Within HSE12s, Ti5Ta (space group P-62m) is found to have a DOS within ~0.2 eV of EF of 0.987 states/eV per atom, a VRH shear modulus G of 48.81 GPa, a VRH-averaged elastic modulus E of 131.4 GPa, a C11 of 205.8 GPa, a C12 of 140.1 GPa and a C13 of 79.12 GPa.
Within DFT-LDA, AlRhRuTi (space group F-43m, No. 216) (-1.2% (110) biaxial strain) is found to have a DOS within ~0.2 eV of EF of 0.064 states/eV per atom, an energy difference ΔE with respect to the unstrained lattice of 5.740 meV/atom and a half-trace of the in-plane stress tensor (compression negative) of -5.781 GPa.
Within HSE06 hybrid DFT, URb2Br6 (space group Fm-3m, No. 225) (ε_biax = +4.5% in the (001) plane, all other strains zero) (remark: doubtful) is found to have a DOS within ~0.2 eV of EF of 0.623 states/eV per atom and a near-EF spin polarization of 100 %.
ZrNbW (space group Imma) was studied in rev-vdW-DF2, where its DOS within ~0.2 eV of EF equals 1.068 states/eV per atom.
PtPd5Y2Si (space group Cm, No. 8) was studied in DFT (PBEsol), where its DOS within ~0.2 eV of EF equals 0.320 states/eV per atom.
hexagonal close-packed elemental magnesium was studied in r2SCAN meta-GGA (remark: doubtful), where its DOS within ~0.2 eV of EF equals 0.338 states/eV per atom.
gamma''-NbNi3 (space group I4/mmm) (+0.75% biaxial strain in the (001) plane) was studied in vdW-DF-cx, where its DOS within ~0.2 eV of EF equals 0.436 states/eV per atom and its mean Fermi velocity ⟨vF⟩ equals 3.920 10⁵ m/s.
Within HSE06+D3(BJ), 6R-tantalum(IV) selenide is found to have a DOS within ~0.2 eV of EF of 0.437 states/eV per atom.
Within vdW-DF, SnPt2S2Se4 (space group P3m1) (-1.2% uniaxial strain along [1-100]) is found to have a DOS within ~0.2 eV of EF of 0.103 states/eV per atom.
Within optB88-vdW, TiSi3NbC5 (space group P3m1, No. 156) is found to have a DOS within ~0.2 eV of EF of 0.314 states/eV per atom.
ScRuC2 (space group P4/nmm) (on the lattice of ScFeC2) was studied in PBEsol+SOC, where its DOS within ~0.2 eV of EF equals 0.464 states/eV per atom.
BaNiGe2 (space group Cmcm) (on the lattice of CaNiGe2) was studied in r²SCAN+rVV10, where its DOS within ~0.2 eV of EF equals 0.524 states/eV per atom.
Within HSE06 hybrid DFT, YHfN2 (space group R-3m) is found to have a DOS within ~0.2 eV of EF of 0.178 states/eV per atom and a mean Fermi velocity ⟨vF⟩ of 10.54 10⁵ m/s.
Within r2SCAN meta-GGA, D022 Pd3V (remark: not the ground state) is found to have a DOS within ~0.2 eV of EF of 0.817 states/eV per atom, a mean Fermi velocity ⟨vF⟩ of 3.296 10⁵ m/s, a near-EF spin polarization of 43.91 % and a maximum site-projected spin moment of 1.407 μ_B.
Within WC, YbAg2P2 (space group P-3m1) is found to have a DOS within ~0.2 eV of EF of 0.900 states/eV per atom.
Cd4Sb2S (space group I4/mmm, No. 139) was studied in DFT (PBEsol), where its DOS within ~0.2 eV of EF equals 0.400 states/eV per atom.
TaZrS2Te2 (space group P3m1, No. 156) was studied in rev-vdW-DF2, where its DOS within ~0.2 eV of EF equals 0.592 states/eV per atom.
Within HSEsol, Ir3Co4 (space group R3m) (+1% uniaxial strain along [1-100]) is found to have a DOS within ~0.2 eV of EF of 0.415 states/eV per atom, a near-EF spin polarization of -7.02 % and a maximum site-projected spin moment of 2.198 μ_B.
Within r²SCAN+rVV10, AlGa6Mg (space group P4/mmm, No. 123) (at 7.5 gigapascals) is found to have a DOS within ~0.2 eV of EF of 0.327 states/eV per atom.
InZnPt2Mg2 (space group P-4m2, No. 115) (at 2 gigapascals) was studied in WC, where its DOS within ~0.2 eV of EF equals 0.408 states/eV per atom.
Within AM05, Pt2Rh3Ir2 (space group C2/m, No. 12) is found to have a DOS within ~0.2 eV of EF of 1.365 states/eV per atom.
MnCo (space group Pnma, No. 62) was studied in r2SCAN meta-GGA, where its DOS within ~0.2 eV of EF equals 0.969 states/eV per atom, its VRH shear modulus G equals 173.0 GPa, its VRH-averaged elastic modulus E equals 437.2 GPa, its isotropic Poisson ratio (VRH) equals 0.264, its longitudinal wave velocity of the polycrystalline aggregate equals 7.579 km/s and its aggregate shear-wave velocity VS equals 4.294 km/s.
Within DFT-LDA, Pd2ZrMg (space group Cmmm, No. 65) (+3% (100) biaxial strain) is found to have a DOS within ~0.2 eV of EF of 0.700 states/eV per atom.
BeCo2Si (space group P4/mmm) was studied in DFT (PBEsol), where its DOS within ~0.2 eV of EF equals 0.413 states/eV per atom, its mean Fermi velocity ⟨vF⟩ equals 2.639 10⁵ m/s, its VRH shear modulus G equals 129.3 GPa, its VRH-averaged elastic modulus E equals 328.2 GPa, its C11 equals 352.2 GPa and its C12 equals 197.6 GPa.